Calculated properties

crystal  symmetry  system  theory  result
V5Pb  Cmmm  -  PBEsol  formation energy per atom 0.1 eV/atom
Sc2In2AlN5  R-3m  -  HSE06  theoretical E<sub>g</sub> 2.6 eV
FrCs<sub>3</sub>Br<sub>4</sub>  No. 65  ε<sub>biax</sub> = -0.75% in the (010) plane  PET-MAD-S 1.6+D3(BJ) (machine-learned potential)  mean atomic volume 48 Å^3/atom
TaCu<sub>2</sub>In  No. 225  -  HSE06  mean atomic volume 15 Å^3/atom